Task: estimate the DFT-HSE06 result for Ti2Mo8AlNi (P-1) (pressurized to 3 GPa).
Answer: V/N 15 Å3/atom

Q: What does DFT-HSE06 give for CaVSe3 (Pnma)?
A: The heat of formation is -1.3 eV atom⁻¹.

Q: What does DFT-HSE06 give for Hf3Si2 (P4/mbm)?
A: The DOS near EF (about ±0.2 eV) is 0.473 states/eV per atom.

Q: What does rev-vdW-DF2 give for MnPt3Se8 (C2/m)?
A: The heat of formation is -0.4 eV atom⁻¹.

Q: What does DFT-PBEsol give for BaCu2Se4 (I4_1/a)?
A: The heat of formation is -0.6 eV atom⁻¹.

Task: estimate the BLYP result for TaMoRuNi5 (Pmm2) (remark: doubtful: it includes the strain energy of another functional's geometry).
Answer: heat of formation -0.1 eV atom⁻¹

Task: estimate the DFT-r2SCAN result for Cu2ZnGeS4 (Ama2).
Answer: DOS near EF (about ±0.4 eV) 0.315 states/eV per atom

Task: estimate the TASK result for Ta6W (C2/m).
Answer: DOS near EF (about ±0.2 eV) 1.019 states/eV per atom